With RPBE//rev-vdW-DF2, we obtain for the reaction 1/2 [RhCl(PF3)2]2(g) + 1/10 Si2H6(g) → Rh(s) + 2 PF3(g) + 1/5 SiCl2(g) + 3/5 HCl(g) (remark: this method missed its lab check, putting depositions too far uphill) a ΔEel for the reaction of 0.88 eV, a free energy change of the reaction at 200 °C, 1 bar of each gas of -0.93 eV, a free energy change of the reaction at 300 °C, 1 bar of each gas of -1.27 eV and a free energy change of the reaction at 400 °C, 1 bar of each gas of -1.61 eV.
Calculations on the reaction Ru(C6H6)(chd)(g) → Ru(s) + 2 C6H6(g) + H2(g) (chd: 1,3-cyclohexadiene) with rev-vdW-DF2 (remark: this method missed its lab check, putting depositions too far uphill) yield a ΔEel for the reaction of -1.04 eV, a free energy change of the reaction at 200 °C, 1 bar of each gas of -2.57 eV, a free energy change of the reaction at 300 °C, 1 bar of each gas of -2.84 eV and a free energy change of the reaction at 400 °C, 1 bar of each gas of -3.11 eV.
Calculations on the reaction 2 MoOF4(g) + 3 H2(g) → Mo(s) + MoO2F2(g) + 6 HF(g) with optB88-vdW//rev-vdW-DF2 (remark: this method missed its lab check, putting depositions too far uphill) yield a ΔEel for the reaction of 2.52 eV, a free energy change of the reaction at 200 °C, 1 bar of each gas of 1.35 eV, a free energy change of the reaction at 300 °C, 1 bar of each gas of 1.03 eV and a free energy change of the reaction at 400 °C, 1 bar of each gas of 0.72 eV.
With r2SCAN+rVV10//rev-vdW-DF2, we obtain for the reaction 48/13 Al3Ta(s) + Ta((CH3)3CN)(N(CH3)2)3(g) → 23/13 Al4C3(s) + 4 AlN(s) + 61/13 TaC(s) + 27/2 H2(g) (remark: this method missed its lab check, putting depositions too far uphill) a ΔEel for the reaction of -10.82 eV, a free energy change of the reaction at 200 °C, 1 bar of each gas of -20.27 eV, a free energy change of the reaction at 300 °C, 1 bar of each gas of -21.60 eV and a free energy change of the reaction at 400 °C, 1 bar of each gas of -22.96 eV.
With rev-vdW-DF2, we obtain for the reaction 2 Ni(dmap)2(g) + 2 Si2Cl6(g) → Ni2Si(s) + 4 CH3N(CH3)CH2C(CH3)O(g) + 3 SiCl4(g) + 2 H2(g) (dmap: 1-dimethylamino-2-propoxide) (remark: this method missed its lab check, putting depositions too far uphill) a ΔEel for the reaction of 0.25 eV, a free energy change of the reaction at 200 °C, 1 bar of each gas of -4.78 eV, a free energy change of the reaction at 300 °C, 1 bar of each gas of -5.67 eV and a free energy change of the reaction at 400 °C, 1 bar of each gas of -6.56 eV.
With RPBE//rev-vdW-DF2, we obtain for the reaction NbI5(g) + 13/4 SiH2Cl2(g) → NbSi2(s) + 5/4 SiI4(g) + 13/2 HCl(g) (remark: this method missed its lab check, putting depositions too far uphill) a ΔEel for the reaction of 3.19 eV, a free energy change of the reaction at 200 °C, 1 bar of each gas of 1.16 eV, a free energy change of the reaction at 300 °C, 1 bar of each gas of 0.76 eV and a free energy change of the reaction at 400 °C, 1 bar of each gas of 0.36 eV.
With rev-vdW-DF2, we obtain for the reaction W(C6H6)2(g) + 2 SiHCl3(g) + 2 H2(g) → WSi2(s) + 2 C6H6(g) + 6 HCl(g) (remark: this method missed its lab check, putting depositions too far uphill) a ΔEel for the reaction of 0.96 eV, a free energy change of the reaction at 200 °C, 1 bar of each gas of -1.07 eV, a free energy change of the reaction at 300 °C, 1 bar of each gas of -1.49 eV and a free energy change of the reaction at 400 °C, 1 bar of each gas of -1.91 eV.
With RPBE//rev-vdW-DF2, we obtain for the reaction Ir(acac)(CO)2(g) + 15/4 O2(g) → Ir(s) + 3 CO2(g) + 4 CO(g) + 2 H2(g) + 3/2 H2O(g) (acac: acetylacetonate) (remark: this method missed its lab check, putting depositions too far uphill) a ΔEel for the reaction of -11.15 eV, a free energy change of the reaction at 200 °C, 1 bar of each gas of -15.48 eV, a free energy change of the reaction at 300 °C, 1 bar of each gas of -16.26 eV and a free energy change of the reaction at 400 °C, 1 bar of each gas of -17.05 eV.
With r2SCAN+rVV10//rev-vdW-DF2, we obtain for the reaction Ni(EtCp)2(g) + 2 SiH3N(CH3)2(g) → NiSi2(s) + 2 cyclo[C(CCH2)CHCHCHCH](g) + 2 CH3NCH2(g) + 7 H2(g) (remark: this method missed its lab check, putting depositions too far uphill) a ΔEel for the reaction of 8.04 eV, a free energy change of the reaction at 200 °C, 1 bar of each gas of 1.88 eV, a free energy change of the reaction at 300 °C, 1 bar of each gas of 0.85 eV and a free energy change of the reaction at 400 °C, 1 bar of each gas of -0.19 eV.